Computed values

At the GGA-PBEsol level, the (1 0 0) face of Ni4GeSi in Pmn21 (3.7 Å thick) shows a specific surface energy of 2.0 J/m^2.

At the GGA-PBEsol level, Li_Zn in ScZr2Rh4Zn in R-3m (1-in-4 replacement) shows a ΔE_sub of 0.3 eV.